Simulation summary

| formula | space group | system | method | remark | result |
|---|---|---|---|---|---|
| baddeleyite-type HfO<sub>2</sub> | - | lithium–calcium defect pair (Li<sub>i</sub>–Ca<sub>Hf</sub>), charge 0, spin 1/2, about C1 symmetry, nucleus: Ca with 7 O at 2.21 to 2.41 Å and 1 Li at 2.34 Å, part of the defect, 2.36 Å from the atom with the most spin | r2SCAN on HSE06 geometries | this charge is never the stable one | quadrupole coupling eQVzz/h of ⁴³Ca -2.31 MHz; net spin on the atom (in its Voronoi cell) 0.008 electrons |
| bare Cu2O(111) | - | reaction Cu* + HCl(g) + NH3(g) → Cu vacancy holding 1 H + CuCl(NH3)(g) at a top Cu atom (originally bonded to 1 O), 1.24 nm² cell | HSE06-D3(BJ)//r2SCAN+rVV10 | not checked against measurements; its electronic state is in doubt | overall reaction energy per atom removed 0.43 eV |
| gaseous RhH(CO)4 | - | name: tetracarbonylhydridorhodium | G0W0@ωB97X-D3(BJ)//ωB97X-D3(BJ) | not checked against measurements | binding energy of occupied level 7 (counted from the highest, with levels of like energy grouped) 16.8 eV; binding energy of occupied level 8 (counted from the highest, with levels of like energy grouped) 19.2 eV; binding energy of occupied level 9 (counted from the highest, with levels of like energy grouped) 19.7 eV; binding energy of occupied level 10 (counted from the highest, with levels of like energy grouped) 35.3 eV |
| α-cristobalite SiO<sub>2</sub>(101) with 4.9 Q³ silanols/nm² | - | surface O atom (bonded to Si, and to Ga of the adsorbate; 0.3 Å below the adsorbate-free surface's top heavy atom) beside the adsorbed product of the step O-GaCl2* + H → O-GaCl* + HCl (earlier: GaCl3 monomer binds at O-H and loses Cl as HCl), surface coverage 0.61 nm⁻² | r2SCAN+rVV10 | the product may have lower forms | bond length O-Si 1.60 Å; bond length O-Ga (to the adsorbate) 1.82 Å |
| Zn at the Σ27 (115)[1-10] symmetric tilt grain boundary in fcc Cu | - | one solute atom per 1.00 nm² | RPBE | the same calculation in r2SCAN missed its lab check | segregation energy from a substitutional site in bulk Cu (negative if bound) (most stable site) -0.09 eV |
| B in the Si dangling-bond site backed by two Si and one O, near the interface between SiO<sub>2</sub> and Si(001) | - | located in Si, interface 1 at a distance of 1.3 Å | HISS | one site in one model; shallow levels aren't counted | stable charge across the gap of Si 0.00 e |
| Ir(111) with no preadsorbed species | - | band of the bend of IrH bonded to 9 Ir (the lower in wavenumber of 2 such; 3 modes per cell) at the reacting site after the step H2 → H* + H* (H2 dissociates at a bond to H), slab model with a cell area of 1.0 nm² | r2SCAN+rVV10 | such values missed their lab check in r2SCAN+rVV10; the product may have lower forms | harmonic wavenumber of the band's lowest mode 396 cm-1; harmonic wavenumber of the band's highest mode 403 cm-1 |
| MFM capacitor at V = 0 (film: Pca21 Hf<sub>0.5</sub>Zr<sub>0.5</sub>O<sub>2</sub> (001), both electrodes: TiN (111) with Ti termination) | - | film: 8 cation layers of ordered alloy, electrodes: rock-salt TiN strained to film, model: abrupt and single-domain, P reference: cubic fluorite, top interface: 1/2 N added per outermost cation, P direction: toward top | LDA on r2SCAN+rVV10 geometries | not checked against measurements; a band edge is near the Fermi level in r2SCAN+rVV10, so carriers may spill into the film; electrons in the film probably pin an interface's barrier; the reference film became distorted at an interface | shift of the top interface's electron barrier from the stoichiometric interface's -0.07 eV |
| a-InGaZnO (In:Ga:Zn = 3:1:2) | - | In atom (bonded to 5 O and 1 H; to 6 O without the defect; 2.25 Å from the defect) at an O vacancy holding two H (charge 0; as two H on metals; the missing O was bonded to 4 In; nearest metals In at 2.1 Å, In at 2.2 Å, In at 2.5 Å, In at 2.5 Å and Ga at 3.6 Å) | r2SCAN | not checked against measurements; a learned potential made the glass; with the core hole its sign may differ | initial-state In 1s binding-energy shift (relative to its element's mean in the defect-free film) 0.44 eV; initial-state In 1s binding-energy shift (relative to the same atom without the defect) 0.46 eV |
| gas-phase reaction between In(CH<sub>3</sub>)<sub>3</sub> and SiHCl yielding the insertion product In(SiHClCH<sub>3</sub>)(CH<sub>3</sub>)<sub>2</sub> | - | - | collision theory for hard spheres 5 Å across | not checked against measurements; no saddle was found, and the real rate may be far lower; may be far slower at low pressure | log10 of an upper bound on the rate constant in cm³ molecule⁻¹ s⁻¹ (100 °C, high-pressure limit) -9.5; log10 of an upper bound on the rate constant in cm³ molecule⁻¹ s⁻¹ (200 °C, high-pressure limit) -9.4; log10 of an upper bound on the rate constant in cm³ molecule⁻¹ s⁻¹ (300 °C, high-pressure limit) -9.4; log10 of an upper bound on the rate constant in cm³ molecule⁻¹ s⁻¹ (400 °C, high-pressure limit) -9.4 |
| As dangling bond (backed by two Ga) with added SH near the interface of Al2O3 on As-terminated GaAs(001) | - | d = 0.7 Å into GaAs, interface 1: upper As-term. GaAs(001)/Al<sub>2</sub>O<sub>3</sub> | HSE06 | one site in one model; the passivant also bonds to other atoms | net spin moment (charge state +2) 0.00 μB |
| gaseous Bi(OH) | - | name: hydroxobismuth | G0W0@ωB97X-D3(BJ)//ωB97X-D3(BJ) | not checked against measurements | binding energy of occupied level 7 (counted from the highest, with levels of like energy grouped) 15.3 eV; binding energy of occupied level 8 (counted from the highest, with levels of like energy grouped) 17.8 eV; binding energy of occupied level 9 (counted from the highest, with levels of like energy grouped) 19.2 eV; binding energy of occupied level 10 (counted from the highest, with levels of like energy grouped) 29.7 eV |
| F-43m GaSb with [C_Ga] = 1.1×10²¹ cm⁻³ (6.25% of Ga sites) | - | periodically repeated neutral impurity, at the pure host's r2SCAN+rVV10 lattice constants, SOC not included | r2SCAN | not checked against measurements; its carriers are neither clearly free nor bound | calculated mean energy of the impurity band in the gap (above the valence band edge) 0.50 eV; calculated bottom of the impurity band in the gap (above the valence band edge) -0.10 eV; calculated top of the impurity band in the gap (above the valence band edge) 0.69 eV; filling of the impurity band in the gap 50 %; share on C of the impurity band in the gap 13 %; share on C's neighbors of the impurity band in the gap 38 % |
| interstitial H near the HfO<sub>2</sub>/Ga-terminated GaAs(001) interface | - | 0.1 Å into the GaAs from interface 2, the lower cation-terminated (001) face of GaAs against HfO2, bonded to 1 O at charge +1, bonded to 1 Ga + 1 Hf at charge -1 | HSE06 | one site in one model; this method missed its lab check | transition level above valence band of GaAs (+1/-1) 1.04 eV; transition level below conduction band of GaAs (+1/-1) 0.21 eV; transition level above valence band of amorphous HfO2 (+1/-1) 3.24 eV; transition level below conduction band of amorphous HfO2 (+1/-1) 2.31 eV |
| thermal ALD of CoSi2 on Co/Si-terminated CoSi2(110) from CoCp(CO)2, then Si2Cl6, then H2 | - | doses: 10 Pa for 2 s then 100 Pa for 10 s then 100 Pa for 10 s, with 5 s purges | a mean-field microkinetic model on rev-vdW-DF2 (worse than guessing on published processes) | this model missed its lab check; the precursor already loosens a ligand as it lands; the model has no sink for the precursor's carbon, so any that stays limits growth; self-limited growth, off the film's composition, with solid C favoured | net Co growth per cycle (200 °C) 0.31 atoms/nm²; net Si growth per cycle (200 °C) 0.00 atoms/nm²; net Co growth per cycle (300 °C) 1.8 atoms/nm²; net Si growth per cycle (300 °C) 0.00 atoms/nm²; net Co growth per cycle (400 °C) 1.3 atoms/nm²; net Si growth per cycle (400 °C) 1.3 atoms/nm² |
| 4H-SiC | P63mc | Mg on Si's site next to Mg on Si's site, 4H polytype, charge -1, spin 3/2, on the hexagonal site of Si and the quasi-cubic site of Si, about C1 symmetry, nucleus: C with 3 Si at 1.85 to 1.86 Å and 1 Mg at 2.15 Å, 3.49 Å from the atom with the most spin | HSE06 | - | principal ¹³C hyperfine value (smallest in size) -1.00 MHz; principal ¹³C hyperfine value (middle in size) -1.29 MHz; principal ¹³C hyperfine value (largest in size) 46.2 MHz; core-polarization part of the isotropic ¹³C hyperfine coupling -18.2 MHz |
| β-Ga<sub>2</sub>O<sub>3</sub> | - | interstitial silicon, +4 charge state, 1 × 10²⁰ defects per cm³, excluding phonon scattering by free carriers | r2SCAN + T-matrix and Boltzmann transport | this method missed its lab check on dopants that give free carriers; the defect's scattering is probably a little low; the longest shear waves are probably too slow; rough, as a distortion around the defect is nearly unstable | mean phonon-defect scattering rate (1 THz) 370 ns⁻¹ |
| intermetallic PtAl<sub>2</sub> | Fm-3m | vanadium diffusion by exchange with a vacancy, substitutional on the Al site, paired with V_Al | PBEsol on r2SCAN geometries | the same calculation in r2SCAN missed its lab check | activation energy of diffusion at a fixed vacancy concentration 0.97 eV |
| reaction AlH3(N(CH3)3)* → AlH3* + N(CH3)3* on Al/Co-terminated CoAl(110) precovered with 17.6 Co per nm² | - | periodic surface cell of 0.91 square nanometres | RPBE//rev-vdW-DF2 | may include the slab's own magnetism; an adsorbed state may be short-lived; it may split as it lands; the barrier may be far too high, as the path may not begin at the reactant's lowest pose; the path may rise further; only an estimate, as no saddle converged; further bonds break past the saddle | activation barrier from the adsorbed reactant 3.55 eV |
| HCOOH(ads) → CHOH(ads) + O(ads) on Ru(0001) with 1.3 nm⁻² of preadsorbed 2,3-dimethylbutadiene | - | 1.59 nm² cell, dmbd: 2,3-dimethylbutadiene | harmonic transition-state theory on rev-vdW-DF2 | this method missed its lab check on clean surfaces' barriers; any barrier to entering the layer is left out | log10 of the reaction probability per collision from the gas (300 °C, if the layer doesn't block it) -3.2 |
| D022 Al3Ti(112) / 7 atomic planes of N-terminated rock-salt TiN(111) / D022 Al3Ti(112) junction | - | bottom-up layer order, 3:10:3 surface meshes in the common cell, largest strain 2.9%, in-plane misorientation of close-packed rows 28° between layers 1 and 2 and 28° between layers 2 and 3, crystal axes of the two leads aligned | r2SCAN + Landauer transport | this method missed its lab check on sharp joins of pure metals; an idealized interface; it has moments that may be an artifact; a lower structure may exist | specific resistance 6.63 fΩ m²; mean electron reflection probability 77.4 %; Landauer conductance per area 0.1168 ×10¹⁵ S/m² |
| germanium vacancy (V_Ge) near the interface of SiO<sub>2</sub> with (001)-oriented Si<sub>0.5</sub>Ge<sub>0.5</sub> biaxially strained to match silicon | - | 9.0 Å deep in Si<sub>0.5</sub>Ge<sub>0.5</sub> from interface 2, site coordinated by 2 Ge and 2 Si | r2SCAN | one site in one model; a nearby site is lower; a lower state of another sort isn't counted; not converged with the cell's size; the same calculation in HSE06 missed its lab check | effective correlation energy U (charge 0) 0.35 eV; effective correlation energy U (charge -1) 0.27 eV |
| near-interface V_Ga at Al<sub>2</sub>SiO<sub>5</sub>/GaN(0001) | - | interface 1: Ga-polar GaN(0001) against Al<sub>2</sub>SiO<sub>5</sub>, site 6.1 Å into GaN with 4 N neighbours | HSE06 | one site in one model | net spin moment (charge state -3) 0.00 μB; shortest distance across the vacancy, N-N (charge state -3) 3.46 Å |
| intermetallic Al<sub>2</sub>Sc | Fd-3m | freestanding 1.96-nm-thick (111)-oriented thin film, 17 atomic layers thick, Al surface and Sc subsurface layers on each side, 1.64 Å apart before relaxation | RPBE on rescaled r2SCAN geometries | - | density of states at the Fermi level 0.555 states/(eV atom) |